orthorhombic MoAg in Cmmm, +2% biaxial strain in the (100) plane | MACE-MPA-0 (machine-learned potential) | lowest zone-centre optic mode frequency (negative when imaginary): 69.88 cm⁻¹